Calculated properties

formula	system	theory	net spin on the atom (in its Voronoi cell) [electrons]	net s spin on the atom (in its PAW sphere) [electrons]	net p spin on the atom (in its PAW sphere) [electrons]	net d spin on the atom (in its PAW sphere) [electrons]
periclase (MgO)	Fe_Mg center, charge 0, spin 2, about C2h symmetry, nucleus: Fe with 6 O at 2.12 to 2.15 Å, part of the defect and with the most spin	hybrid DFT (HSE06)	3.679	0.014	0.015	3.615